We ran DFT-LDA on a neutral Zr-site vacancy (V_{Zr}) (next to 2 C and 4 N) in NbZrCN in Pmm2 (simulation box of 32 atoms) and found that its density of states within about 0.4 eV of the Fermi level is 0.331 states/eV per atom.

When Ge substituting for Ni (site 4 of 4) in MnFe8Co3Ni4 in P4mm (25% Ge) is calculated with BEEF-vdW (remark: doubtful), the density of states within about 0.4 eV of the Fermi level is 0.977 states/eV per atom, the spin polarisation near the Fermi level is -26.17 %, the net spin moment of the cell is 22.61 μB and the largest spin moment on one atom is 2.637 μB.

When Sb substituting for As in GaAlNAs in P2221 (1 in 8) is calculated with r2SCAN meta-GGA, the density of states within about 0.4 eV of the Fermi level is 0.139 states/eV per atom.

We ran MS-B86bl on a Se-on-P substitution (Se_{P}) in Pt₃YP in Pm (1 in every 6 substituted) and found that its density of states within about 0.4 eV of the Fermi level is 0.460 states/eV per atom.

When an In-on-Ge substitution (In_{Ge}) in SnIr₂LaGe in P4/nmm (1 in every 8 substituted) is calculated with r2SCAN+SOC, the density of states within about 0.4 eV of the Fermi level is 0.535 states/eV per atom.

When a neutral W-site vacancy (V_{W}) (site 1 of 3) in Mo₆W₅Ta in Immm (simulation box of 24 atoms) is calculated with OFR2, the density of states within about 0.4 eV of the Fermi level is 0.621 states/eV per atom.

We ran DFT (PBEsol) on a Re-on-Mn substitution (Re_{Mn}) in CrB-type manganese monoboride (1 in every 12 substituted) and found that its density of states within about 0.4 eV of the Fermi level is 0.646 states/eV per atom, its spin polarisation near the Fermi level is 18.62 %, its net spin moment of the cell is 17.97 μB and its largest spin moment on one atom is 1.781 μB.

We ran r2SCAN+rVV10 on an Al-on-Ga substitution (Al_{Ga}) in GaCo₂Ir₂Mn₂Si in P4̄m2 (1 in every 4 substituted) and found that its density of states within about 0.4 eV of the Fermi level is 0.372 states/eV per atom, its spin polarisation near the Fermi level is 61.83 %, its net spin moment of the cell is 36.41 μB and its largest spin moment on one atom is 3.480 μB.

When a neutral O-site vacancy (V_{O}) in La₃MgO in Pm3̄m (simulation box of 40 atoms) is calculated with DFT (PBEsol), the density of states within about 0.4 eV of the Fermi level is 0.958 states/eV per atom.

When F substituting for N (next to 6 Hf) in Hf3ZrN2 in P-3m1 (1 in 12) is calculated with DFT (PBEsol), the density of states within about 0.4 eV of the Fermi level is 0.639 states/eV per atom.

We ran TASK on a neutral interstitial O atom (Oᵢ) in ZnPt₁₄V in P4/mmm (simulation box of 32 atoms) and found that its density of states within about 0.4 eV of the Fermi level is 0.919 states/eV per atom.

We ran DFT (PBEsol) on a neutral Ir vacancy in Ca2Ir2GeSi in P4mm (24-atom cell) and found that its density of states within about 0.4 eV of the Fermi level is 0.514 states/eV per atom.

When an In-on-Pb substitution (In_{Pb}) (site 2 of 2) in Pb₆Se₅ in C2/m (1 in every 18 substituted) is calculated with DFT (PBEsol), the density of states within about 0.4 eV of the Fermi level is 0.252 states/eV per atom.

When a neutral Y vacancy in YRuIrSi2 in I-4m2 (25-atom cell) is calculated with r2SCAN+D3(BJ), the density of states within about 0.4 eV of the Fermi level is 0.375 states/eV per atom.

When a Sc-on-Zr substitution (Sc_{Zr}) (14-fold site) in FeZr₆Sb₂ in P31m (1 in every 18 substituted) is calculated with MS-PBEl, the density of states within about 0.4 eV of the Fermi level is 0.952 states/eV per atom.

We ran r2SCAN meta-GGA on a neutral Ta-site vacancy (V_{Ta}) in NbTa₂Hf₂C₅ in I4/mmm (simulation box of 50 atoms) and found that its density of states within about 0.4 eV of the Fermi level is 0.227 states/eV per atom.

When HfNbMn2 in Fm-3m is calculated with BEEF-vdW, the density of states within about 0.4 eV of the Fermi level is 0.850 states/eV per atom, the spin polarisation near the Fermi level is -25.27 % and the largest spin moment on one atom is 0.385 μB.

When a Ga-on-Au substitution (Ga_{Au}) in SnAuCu in I4/mmm (1 in every 10 substituted) is calculated with DFT (PBEsol), the density of states within about 0.4 eV of the Fermi level is 0.307 states/eV per atom.

We ran WC on a Cr-on-vanadium substitution (Cr_{V}) in D022 vanadium trialuminide (20% Cr-doped) and found that its density of states within about 0.4 eV of the Fermi level is 0.338 states/eV per atom, its spin polarisation near the Fermi level is 19.78 %, its net spin moment of the cell is 0.684 μB and its largest spin moment on one atom is 0.910 μB.

We ran r2SCAN meta-GGA on a Zn-on-Ge substitution (Zn_{Ge}) in Co₇Ti₄Ge₆ in Im3̄m (1 in every 12 substituted) and found that its density of states within about 0.4 eV of the Fermi level is 0.498 states/eV per atom.

When an Au-on-Ag substitution (Au_{Ag}) in AgNiMg₂ in P4/mmm (1 in every 8 substituted) is calculated with r2SCAN meta-GGA, the density of states within about 0.4 eV of the Fermi level is 0.403 states/eV per atom.

When Ca₂ZnNBi in P4/mmm is calculated with DFT (PBEsol), the density of states within about 0.4 eV of the Fermi level is 0.135 states/eV per atom, the shear modulus (Hill average) is 44.63 GPa, the Young's modulus (Hill average) is 109.5 GPa, the elastic constant C11 is 119.3 GPa, the elastic constant C12 is 16.60 GPa and the elastic constant C13 is 53.58 GPa.

We ran HSE06 hybrid DFT on a neutral Ca-site vacancy (V_{Ca}) (site 1 of 3) in Pd₂Ca₅Ge in Fmmm (simulation box of 32 atoms) and found that its density of states within about 0.4 eV of the Fermi level is 0.406 states/eV per atom.

When a Mn-on-Cu substitution (Mn_{Cu}) (site 1 of 2) in Ga₆Cu₆Zr in Immm (16.7% Mn-doped) is calculated with DFT (PBEsol), the density of states within about 0.4 eV of the Fermi level is 0.436 states/eV per atom, the spin polarisation near the Fermi level is -19.19 %, the net spin moment of the cell is 2.427 μB and the largest spin moment on one atom is 2.406 μB.